Task: estimate the r2SCAN+SOC result for electrons in ScGa(BO3)2 [R-3].
Answer: Seebeck coefficient at 300 K (doping 1e+18 per cm³) -756 μV/K, Seebeck coefficient at 300 K (doping 1e+19 per cm³) -558 μV/K, Seebeck coefficient at 300 K (doping 1e+20 per cm³) -363 μV/K and Seebeck coefficient at 300 K (doping 1e+21 per cm³) -191 μV/K

Task: estimate the HSE06+SOC result for hole-type charge carriers in Zn₂SnGeN₄ [I-4].
Answer: Seebeck coefficient at 300 K (doping 1e+18 per cm³) 650 μV/K, Seebeck coefficient at 300 K (doping 1e+19 per cm³) 452 μV/K, Seebeck coefficient at 300 K (doping 1e+20 per cm³) 257 μV/K and Seebeck coefficient at 300 K (doping 1e+21 per cm³) 92 μV/K

Task: estimate the HSE06+SOC result for hole-type charge carriers in wurtzite GaAs.
Answer: Seebeck coefficient at 300 K (doping 1e+18 per cm³) 357 μV/K, Seebeck coefficient at 300 K (doping 1e+19 per cm³) 189 μV/K, Seebeck coefficient at 300 K (doping 1e+20 per cm³) 89 μV/K and Seebeck coefficient at 300 K (doping 1e+21 per cm³) 31 μV/K

Q: What does r2SCAN+SOC give for electrons in Mg3ZnO4 [R-3m]?
A: The Seebeck coefficient at 300 K (doping 1e+18 per cm³) is -367 μV/K, the Seebeck coefficient at 300 K (doping 1e+19 per cm³) is -180 μV/K and the Seebeck coefficient at 300 K (doping 1e+20 per cm³) is -53 μV/K.

Task: estimate the HSE06+SOC result for electrons in SrSn2O3 [Pcca].
Answer: Seebeck coefficient at 300 K (doping 1e+18 per cm³) -563 μV/K, Seebeck coefficient at 300 K (doping 1e+19 per cm³) -366 μV/K, Seebeck coefficient at 300 K (doping 1e+20 per cm³) -181 μV/K and Seebeck coefficient at 300 K (doping 1e+21 per cm³) -47 μV/K

Q: What does HSE06+SOC give for hole-type charge carriers in Cu₂CdGeTeS₃ [Cm]?
A: The Seebeck coefficient at 300 K (doping 1e+18 per cm³) is 501 μV/K, the Seebeck coefficient at 300 K (doping 1e+19 per cm³) is 311 μV/K, the Seebeck coefficient at 300 K (doping 1e+20 per cm³) is 166 μV/K and the Seebeck coefficient at 300 K (doping 1e+21 per cm³) is 60 μV/K.

Task: estimate the r2SCAN+SOC result for CB electrons in C₆H₈Cl₂N₂O₂Zn [Pc] (remark: The electrons are so heavy that they may hop rather than move in bands, which the calculation assumes).
Answer: Seebeck coefficient at 300 K (doping 1e+18 per cm³) -719 μV/K, Seebeck coefficient at 300 K (doping 1e+19 per cm³) -521 μV/K, Seebeck coefficient at 300 K (doping 1e+20 per cm³) -322 μV/K and Seebeck coefficient at 300 K (doping 1e+21 per cm³) -124 μV/K

Q: What does r2SCAN+SOC give for hole-type charge carriers in Rb₂CaH₄ [I4/mmm]?
A: The Seebeck coefficient at 300 K (doping 1e+18 per cm³) is 718 μV/K, the Seebeck coefficient at 300 K (doping 1e+19 per cm³) is 520 μV/K, the Seebeck coefficient at 300 K (doping 1e+20 per cm³) is 322 μV/K and the Seebeck coefficient at 300 K (doping 1e+21 per cm³) is 129 μV/K.

Q: What does HSE06+SOC give for hole-type charge carriers in Sr₂CaWO₆ [I4/m]?
A: The Seebeck coefficient at 300 K (doping 1e+18 per cm³) is 810 μV/K, the Seebeck coefficient at 300 K (doping 1e+19 per cm³) is 612 μV/K, the Seebeck coefficient at 300 K (doping 1e+20 per cm³) is 413 μV/K and the Seebeck coefficient at 300 K (doping 1e+21 per cm³) is 216 μV/K.

Task: estimate the r2SCAN+SOC result for electrons in Na2TeO4 [Pbcn].
Answer: Seebeck coefficient at 300 K (doping 1e+18 per cm³) -411 μV/K, Seebeck coefficient at 300 K (doping 1e+19 per cm³) -220 μV/K and Seebeck coefficient at 300 K (doping 1e+20 per cm³) -78 μV/K

Q: What does HSE06+SOC give for holes in P2TeSe6 [R3]?
A: The Seebeck coefficient at 300 K (doping 1e+18 per cm³) is 618 μV/K, the Seebeck coefficient at 300 K (doping 1e+19 per cm³) is 420 μV/K, the Seebeck coefficient at 300 K (doping 1e+20 per cm³) is 228 μV/K and the Seebeck coefficient at 300 K (doping 1e+21 per cm³) is 83 μV/K.

Task: estimate the r2SCAN+SOC result for CB electrons in BaAlH₅ [Pna2₁].
Answer: Seebeck coefficient at 300 K (doping 1e+18 per cm³) -641 μV/K, Seebeck coefficient at 300 K (doping 1e+19 per cm³) -443 μV/K, Seebeck coefficient at 300 K (doping 1e+20 per cm³) -251 μV/K and Seebeck coefficient at 300 K (doping 1e+21 per cm³) -90 μV/K

Q: What does HSE06+SOC give for hole-type charge carriers in parascandolaite (KMgF₃)?
A: The Seebeck coefficient at 300 K (doping 1e+18 per cm³) is 802 μV/K, the Seebeck coefficient at 300 K (doping 1e+19 per cm³) is 604 μV/K, the Seebeck coefficient at 300 K (doping 1e+20 per cm³) is 406 μV/K and the Seebeck coefficient at 300 K (doping 1e+21 per cm³) is 211 μV/K.

Q: What does r2SCAN+SOC give for holes in ZnPt3O6 [Cmmm] (remark: The undoped crystal's own electrons and holes change the coefficient by 10 μV/K or more up to 10¹⁹ per cm³ at 600 K and up to 10²⁰ at 900 K, and the second set's often at heavier doping and lower temperature too. Those values hang on the gap, and on giving electrons and holes the same relaxation time. r2SCAN usually makes a gap too narrow. HSE06 gives these bands a gap of 1.12 eV)?
A: The Seebeck coefficient at 300 K (doping 1e+18 per cm³) is 681 μV/K, the Seebeck coefficient at 300 K (doping 1e+19 per cm³) is 483 μV/K, the Seebeck coefficient at 300 K (doping 1e+20 per cm³) is 283 μV/K and the Seebeck coefficient at 300 K (doping 1e+21 per cm³) is 71 μV/K.

Task: estimate the r2SCAN+SOC result for CB electrons in In₆WO₁₂ [R-3].
Answer: Seebeck coefficient at 300 K (doping 1e+18 per cm³) -327 μV/K, Seebeck coefficient at 300 K (doping 1e+19 per cm³) -147 μV/K and Seebeck coefficient at 300 K (doping 1e+20 per cm³) -39 μV/K

Task: estimate the r2SCAN+SOC result for electrons in chalcopyrite CuGaTe2 [I-42d] (remark: The undoped crystal's own electrons and holes change the coefficient by 10 μV/K or more up to 10¹⁸ per cm³ at 900 K, and the second set's often at heavier doping and lower temperature too. Those values hang on the gap, and on giving electrons and holes the same relaxation time. r2SCAN usually makes a gap too narrow. HSE06 gives these bands a gap of 1.18 eV).
Answer: Seebeck coefficient at 300 K (doping 1e+18 per cm³) -240 μV/K, Seebeck coefficient at 300 K (doping 1e+19 per cm³) -156 μV/K, Seebeck coefficient at 300 K (doping 1e+20 per cm³) -95 μV/K and Seebeck coefficient at 300 K (doping 1e+21 per cm³) -42 μV/K

Q: What does r2SCAN+SOC give for hole-type charge carriers in La₆Ge₃S₁₄ [P3]?
A: The Seebeck coefficient at 300 K (doping 1e+18 per cm³) is 617 μV/K, the Seebeck coefficient at 300 K (doping 1e+19 per cm³) is 418 μV/K, the Seebeck coefficient at 300 K (doping 1e+20 per cm³) is 220 μV/K and the Seebeck coefficient at 300 K (doping 1e+21 per cm³) is 19 μV/K.

Q: What does r2SCAN+SOC give for hole-type charge carriers in ScNb₃(PO₄)₆ [R3] (remark: The holes are so heavy that they may hop rather than move in bands, which the calculation assumes)?
A: The Seebeck coefficient at 300 K (doping 1e+18 per cm³) is 768 μV/K, the Seebeck coefficient at 300 K (doping 1e+19 per cm³) is 570 μV/K, the Seebeck coefficient at 300 K (doping 1e+20 per cm³) is 371 μV/K and the Seebeck coefficient at 300 K (doping 1e+21 per cm³) is 169 μV/K.

Task: estimate the HSE06+SOC result for CB electrons in Ca₂Sb₂O₂Se₃ [C2/m].
Answer: Seebeck coefficient at 300 K (doping 1e+18 per cm³) -455 μV/K, Seebeck coefficient at 300 K (doping 1e+19 per cm³) -262 μV/K, Seebeck coefficient at 300 K (doping 1e+20 per cm³) -102 μV/K and Seebeck coefficient at 300 K (doping 1e+21 per cm³) -49 μV/K

Q: What does r2SCAN+SOC give for holes in wurtzite AlP [P63mc]?
A: The Seebeck coefficient at 300 K (doping 1e+18 per cm³) is 539 μV/K, the Seebeck coefficient at 300 K (doping 1e+19 per cm³) is 344 μV/K, the Seebeck coefficient at 300 K (doping 1e+20 per cm³) is 166 μV/K and the Seebeck coefficient at 300 K (doping 1e+21 per cm³) is 56 μV/K.

Task: estimate the r2SCAN+SOC result for CB electrons in La₂SiO₄Se [Pbcm] (remark: The electrons are so heavy that they may hop rather than move in bands, which the calculation assumes).
Answer: Seebeck coefficient at 300 K (doping 1e+18 per cm³) -676 μV/K, Seebeck coefficient at 300 K (doping 1e+19 per cm³) -478 μV/K, Seebeck coefficient at 300 K (doping 1e+20 per cm³) -284 μV/K and Seebeck coefficient at 300 K (doping 1e+21 per cm³) -112 μV/K

Task: estimate the HSE06+SOC result for electrons in CdC7H2O6·3H2O [P1] (remark: The electrons are so heavy that they may hop rather than move in bands, which the calculation assumes).
Answer: Seebeck coefficient at 300 K (doping 1e+18 per cm³) -710 μV/K, Seebeck coefficient at 300 K (doping 1e+19 per cm³) -512 μV/K, Seebeck coefficient at 300 K (doping 1e+20 per cm³) -316 μV/K and Seebeck coefficient at 300 K (doping 1e+21 per cm³) -139 μV/K

Q: What does r2SCAN+SOC give for CB electrons in SiTe₂ [I-42d] (remark: The undoped crystal's own electrons and holes change the coefficient by 10 μV/K or more up to 10¹⁸ per cm³ at 900 K, and the second set's often at heavier doping and lower temperature too. Those values hang on the gap, and on giving electrons and holes the same relaxation time. r2SCAN usually makes a gap too narrow. HSE06 gives these bands a gap of 1.35 eV)?
A: The Seebeck coefficient at 300 K (doping 1e+18 per cm³) is -455 μV/K, the Seebeck coefficient at 300 K (doping 1e+19 per cm³) is -265 μV/K, the Seebeck coefficient at 300 K (doping 1e+20 per cm³) is -107 μV/K and the Seebeck coefficient at 300 K (doping 1e+21 per cm³) is -26 μV/K.

Q: What does HSE06+SOC give for hole-type charge carriers in Mg₄Te₃Se [R3m]?
A: The Seebeck coefficient at 300 K (doping 1e+18 per cm³) is 449 μV/K, the Seebeck coefficient at 300 K (doping 1e+19 per cm³) is 252 μV/K, the Seebeck coefficient at 300 K (doping 1e+20 per cm³) is 80 μV/K and the Seebeck coefficient at 300 K (doping 1e+21 per cm³) is 46 μV/K.